DFT results

Hf5NbAl2C4 (P3m1), neutral Hf vacancy (site 3 of 5), 36-atom cell
functional: DFT (PBEsol)
density of states within about 0.4 eV of the Fermi energy: 0.320 states/eV per atom

La3Pt2NiZn3 (P-62m), neutral Pt vacancy, 27-atom cell
functional: hybrid DFT (HSE06)
density of states within about 0.4 eV of the Fermi energy: 0.577 states/eV per atom

MnNi2Al4 (R-3m)
functional: HISS
density of states within about 0.4 eV of the Fermi energy: 0.198 states/eV per atom
spin polarisation in the vicinity of the Fermi level: 30.49 %
largest local spin magnetic moment μ$_{spin}$: 3.984 μB

Ti$_5$Ge$_3$ (P6$_3$/mcm)
functional: r2SCAN+rVV10
density of states within about 0.4 eV of the Fermi energy: 0.663 states/eV per atom

Co$_2$Ni$_2$GeSi$_3$ (Pm), point defect Ir$_{\mathrm{Co}}$ (10-fold site), 1 out of 8
functional: DFT (r2SCAN)
density of states within about 0.4 eV of the Fermi energy: 0.322 states/eV per atom

ZrTi$_2$PdO (I4/mcm), point defect Cl$_{\mathrm{O}}$, 1 out of 6
functional: DFT (r2SCAN)
density of states within about 0.4 eV of the Fermi energy: 0.801 states/eV per atom

Ni2Cu3Al3 (P-62m), In substituting for Al, 1 in 9
functional: BEEF-vdW
density of states within about 0.4 eV of the Fermi energy: 0.305 states/eV per atom

TiNb5Mo6 (Immm), neutral Ti-on-Mo antisite (next to 7 Nb and 1 Ti), 24-atom cell
functional: HSEsol
density of states within about 0.4 eV of the Fermi energy: 0.766 states/eV per atom